First-principles data

bcc Mo(110) / Y-terminated CrB-type YSi(010) junction, lower crystal first, 14:6 ratio of surface cells, max. strain 1.2%, 6° between close-packed directions of adjacent crystals
functional: LAK + Landauer transport
remark: the same calculation in r2SCAN missed its lab check on sharp joins of pure metals; an idealized interface
resistance-area product: 3.82 fΩ m²
⟨R⟩ for electrons impinging from the bottom Mo lead: 85.1 %
R̄ for electrons incident from the upper YSi: 40.9 %
Landauer conductance divided by cross-sectional area: 0.1649 ×10¹⁵ S/m²

perovskite SrTiO3 with 1 Y_Ti and 1 Nb_Ti substitutions in 8 formula units, stress-free P1 cell, most stable ordering found, pseudocubic frame with a ≤ b ≤ c
functional: r2SCAN+rVV10
remark: not checked against measurements
lattice constant a: 3.962 Å
lattice constant b: 3.965 Å
c: 3.969 Å
V/f.u.: 62.35 Å³
average M–X–M angle between connected octahedra: 163.7 °
maximum lattice angle deviation from 90°: 0.1 °

the reaction Al(CH3CH(CH2)CH3)2(Cp)* → Al(CH3CH(CH2)CH3)(Cp)* + CH3CH(CH2)CH3* on Al/Co-terminated CoAl(110)
functional: rev-vdW-DF2
remark: this method puts whole depositions too far uphill; the program warned about an electronic state
surface reaction energy ΔE, each adsorbate in its own cell: -0.56 eV

gas-phase dissociative ionization e⁻ + BCl3(NCMe) → BCl3 + MeCN⁺ + 2 e⁻, NCMe: acetonitrile
functional: CCSD(T)//ωB97X-D3(BJ)
remark: not checked against measurements
reaction threshold energy from thermochemistry at 0 K: 12.45 eV

clean p(2×2) Si(100) with tilted (buckled) surface dimers and adsorbed HCl, coverage 0.85 × 10¹⁴ cm⁻², molecular state
functional: r2SCAN+rVV10
remark: at best metastable, as a reacted form is lower in r2SCAN+rVV10
Bader charge on the adsorbate (net, positive for electron loss): -0.01 e
VL shift upon adsorption: -0.11 eV

gas-phase reaction Si(NEt2)4 + H2O → Si(NEt2)3(OH) + HNEt2
functional: ωB97M(2)//PBE0-D3(BJ)
remark: not checked against measurements; the barrier from the reactants' complex may be much higher
enthalpy of activation at 298 K (one step, relative to separated reactants): 115.5 kJ mol⁻¹

reduced-density amorphous InGaZnO4 (ρ = 4.75 g cm⁻³), O atom (bonded to 2 In and 1 Ga; 2.34 Å from the defect) at interstitial H (charge +1; as a hydroxyl; nearest metals In at 2.5 Å, In at 2.6 Å, In at 2.7 Å, Zn at 2.9 Å and Ga at 3.2 Å)
functional: r²SCAN
remark: not checked against measurements; a learned potential made the glass; without the cell's charged background, about 0.2 eV higher per unit of positive charge; with the core hole its sign may differ
initial-state ΔBE(O 1s) vs. the O mean in the defect-free film: 0.14 eV
defect-induced initial-state shift in the O 1s binding energy of the same atom: 0.20 eV

hydroxylated monoclinic ZrO2(-111) surface (4.5 bridging OH/nm²), C atom (bonded to 3 H and C) of intact adsorbed acetic acid, surface concentration Γ = 0.75 nm⁻²
functional: r2SCAN+rVV10
remark: at best metastable, as a reacted form is lower; a bond of the surface opens
bond distance R(C–H): 1.09 Å
interatomic distance between bonded C atoms: 1.50 Å
height z (z = 0 at the top heavy atom of the adsorbate-free surface): 2.5 Å

TiN (space group #225), Pt dissolved, chemical-potential range limited by precipitation of the pure elements or by vacancies forming spontaneously, without other compounds as competing phases
functional: optB86b-vdW on r2SCAN geometries
remark: the same calculation in r2SCAN missed its lab check
equilibrium activation energy for diffusion by the N vacancy mechanism, relative to its most stable site (Ti-rich limit): 3.37 eV
activation energy for N-vacancy-mediated diffusion at equilibrium under N-rich conditions, referenced to the most stable site: 8.40 eV

gas-phase dissociative electron attachment e⁻ + NiF(acac) → Ni(acac) + F⁻, acac: acetylacetonato
functional: B2GP-PLYP-D3(BJ)//ωB97X-D3(BJ)
remark: not checked against measurements
reaction threshold energy from thermochemistry at 0 K: 0.82 eV

water-induced Ge–Si bond scission in aqueous GeH2(OH)-SiH3 (a molecular model of SiGe), in neat water with 3 additional explicit waters, direct route without adduct formation
functional: LC-ωPBE-D3(BJ)/SMD//B3LYP-D4
remark: this method missed its lab check; ωB97M-V's barriers for Ge and SiGe are far above those from measured etch rates
overall free-energy barrier ΔG‡ (25 °C, largest climb from the reactants or any earlier minimum): 179.2 kJ mol⁻¹
decadic logarithm of the Eyring–Polanyi rate per bond in s⁻¹ at 25 °C in neat water: -18.6

clean (111) surface of copper, inhibitor layer of bis(dimethylamino)dimethylsilane (bound by SiMe2(NMe2)2 → SiC6H17N2* + ½ H2), surface cell area 1.48 nm²
functional: rev-vdW-DF2//r2SCAN+rVV10
remark: r2SCAN+rVV10 missed its lab check on layers' densities and losses; the full layer is unfavourable at 200 °C and 100 Pa; this layer may not form
areal density at saturation (limit: no sites left, or further molecules bound more than 0.5 eV less strongly than the first): 2.7 molecules per nm²